[hybrid DFT (HSE06)] Nb5AsTe2 (space group P1), intermediate pair (remark: doubtful: it includes the strain energy of another functional's geometry): interaction energy of the pair (negative for attraction) = -0.496 eV
[SevenNet-l3i5 (machine-learned potential)] Mg11MnB4N12 (space group Cm), near configuration: interaction energy of the pair (negative for attraction) = -1.010 eV
[DFT (LDA)] GaSn7Si6Ge10 (space group P1), long dopant–dopant distance (remark: doubtful: it includes the strain energy of another functional's geometry): interaction energy of the pair (negative for attraction) = 0.149 eV
[DFT-PBEsol] Al13Ge2P10Sb5 (space group P1), intermediate pair: interaction energy of the pair (negative for attraction) = -0.273 eV
[DFT-PBEsol] K5SrNa2Ag4As4 (space group P1), close pair (remark: doubtful: the reference from which the result counts may be unsound): interaction energy of the pair (negative for attraction) = -0.080 eV
[PET-MAD-S 1.6 (machine-learned potential)] In8PCAs6 (space group Amm2), intermediate pair: interaction energy of the pair (negative for attraction) = 0.055 eV
[DFT-PBEsol] Y7Sc7Te2Se12 (space group R3), long dopant–dopant distance (remark: doubtful: the cell, or its vacuum, may be too small for this result): interaction energy of the pair (negative for attraction) = -0.057 eV
[hybrid DFT (HSE06)] Ba10Sr5O13Br2 (space group C2/m), near configuration (remark: doubtful: it includes the strain energy of another functional's geometry): interaction energy of the pair (negative for attraction) = -0.558 eV